First-principles data

With r²SCAN, we obtain for TiSnS2Se2 (space group C2/m, monoclinic) a density of states within about 0.2 eV of the Fermi level of 0.184 states/eV per atom.

With r²SCAN+SOC, we obtain for AgCrRh2 (space group P4/mmm, tetragonal) (remark: doubtful: a missing or small moment may come from starting with too little spin, or none) a density of states within about 0.2 eV of the Fermi level of 0.977 states/eV per atom.

Calculations on Pb2NbO4 (space group I4/mmm, tetragonal) with HSEsol yield a density of states within about 0.2 eV of the Fermi level of 0.317 states/eV per atom.

Calculations on Y8ON (space group C2, monoclinic) (+3% biaxial strain in the (010) plane) with MS1 yield a density of states within about 0.2 eV of the Fermi level of 1.426 states/eV per atom.

With GGA-PBEsol, we obtain for Mn2Pd3Ni (space group C2/m, monoclinic) (-1.6% uniaxial strain along [010]) a density of states within about 0.2 eV of the Fermi level of 0.729 states/eV per atom, a spin polarisation near the Fermi level of -12.55 %, a largest spin moment on one atom of 3.711 μB, an energy relative to the unstrained cell of 1.346 meV/atom and a uniaxial stress, positive in tension of -1.862 GPa.

Calculations on Ti2IrAl5 (space group C2/m, monoclinic) with GGA-PBEsol yield a density of states within about 0.2 eV of the Fermi level of 0.536 states/eV per atom.

Calculations on MnNi6Al (space group P4/mmm, tetragonal) (on the lattice of MnNi6In) with MS1 yield a density of states within about 0.2 eV of the Fermi level of 0.416 states/eV per atom, a spin polarisation near the Fermi level of -4.62 % and a largest spin moment on one atom of 3.750 μB.

With vdW-DF-cx, we obtain for Y2Ag (space group P-62m, hexagonal) (at 4 GPa) a density of states within about 0.2 eV of the Fermi level of 0.781 states/eV per atom.

Calculations on TiNi5 (space group C2/m) with r²SCAN+rVV10 yield a density of states within about 0.2 eV of the Fermi level of 1.008 states/eV per atom and an energy relative to the Cmmm structure of 14.56 meV/atom.

Calculations on TaFe4Cd (space group F-43m, cubic) with r²SCAN yield a density of states within about 0.2 eV of the Fermi level of 0.866 states/eV per atom, a spin polarisation near the Fermi level of -38.69 %, a shear modulus (Hill average) of 88.49 GPa, a Young's modulus (Hill average) of 217.4 GPa, an elastic constant C11 of 224.6 GPa and an elastic constant C12 of 87.86 GPa.

Calculations on RuWO4 (space group Cmmm, orthorhombic) with GGA-PBEsol yield a density of states within about 0.2 eV of the Fermi level of 0.464 states/eV per atom.

Calculations on TiNi7 (space group P-6m2, hexagonal) with r²SCAN+rVV10 yield a density of states within about 0.2 eV of the Fermi level of 1.328 states/eV per atom, a spin polarisation near the Fermi level of -70.52 % and a largest spin moment on one atom of 0.668 μB.

Calculations on Ca2YTe3 (space group P-3m1) with TM yield a density of states within about 0.2 eV of the Fermi level of 0.276 states/eV per atom.

Calculations on Nb2VSi2 (space group P4/mbm, tetragonal) with DFT-LDA yield a density of states within about 0.2 eV of the Fermi level of 0.767 states/eV per atom.

With OFR2, we obtain for Ru2B3 (space group P63/mmc) (+2.25% shear strain between [11-20] and [0001]) a density of states within about 0.2 eV of the Fermi level of 0.203 states/eV per atom.

With WC, we obtain for PtCu5In4 (space group P3m1, trigonal) (remark: doubtful) a density of states within about 0.2 eV of the Fermi level of 0.415 states/eV per atom.